First-principles data

formula	system	method	remark	isotropic ⁶⁷Zn hyperfine coupling constant [MHz]	principal ⁶⁷Zn hyperfine coupling constant of smallest magnitude [MHz]	intermediate-magnitude principal value of the ⁶⁷Zn hyperfine tensor [MHz]	largest-magnitude principal value of the ⁶⁷Zn hyperfine tensor [MHz]
amorphous InGaZnO₄ with a low mass density of 5.53 g cm⁻³	Zn atom (neighbours O at 1.94, 1.99, 2.02 and 2.07 Å; H at 1.67 Å; nearest metal Ga at 2.91 Å; 1.67 Å from the defect) at interstitial H (charge 0; as H on metal; nearest metals Zn at 1.7 Å, Zn at 1.7 Å, Ga at 3.0 Å, Zn at 3.3 Å and In at 3.4 Å)	r2SCAN meta-GGA	a learned potential made the glass; the structure isn't a minimum in HSE06; the isotropic part lacks core polarization; this form is never the stable one in HSE06	-6.5	-14.4	16.1	-21.3
amorphous gallium zinc oxide with an atomic Ga:Zn ratio of 1:1	Zn atom (neighbours O at 1.94, 1.95 and 1.96 Å; nearest metal Ga at 2.71 Å; 2.39 Å from the defect) at an O vacancy holding two H (charge +1; as H2; the missing O was bonded to 2 Ga and 2 Zn; nearest metals Ga at 1.9 Å, Zn at 2.4 Å, Zn at 3.0 Å, Zn at 3.0 Å and Ga at 3.1 Å)	r2SCAN meta-GGA	not checked against measurements; a learned potential made the glass; the isotropic part lacks core polarization; this form is never the stable one in HSE06	126	119	121	139